Calculated properties

S6 Sn1 Ta1 Zr1 in Cm, no. 8; r²SCAN+D3(BJ); shortest distance from Sn to its first shell of neighbours 2.554 Å; longest distance from Sn to its first shell of neighbours 2.636 Å
ordered Sn0.5Ge0.5Pb2 in Cm, no. 8; DFT (r2SCAN); shortest distance from Sn to its first shell of neighbours 2.656 Å; longest distance from Sn to its first shell of neighbours 2.929 Å
F2 H18 N2 Pd1 Sn6 in C2/m, no. 12; r²SCAN+rVV10; shortest distance from Sn to its first shell of neighbours 1.702 Å; longest distance from Sn to its first shell of neighbours 1.717 Å
Pb3 S2 Sn3 Te4 in Pm, no. 6; hybrid DFT (HSE06); shortest distance from Sn to its first shell of neighbours 2.677 Å; longest distance from Sn to its first shell of neighbours 3.534 Å